crystal & system & functional & min. d(Br–Cu), adsorbate Br to surface Cu [angstrom] \\
\hline
atomic Br adsorbed on bare Cu(111) & coverage 1.14 per nm² & RPBE & 2.57 \\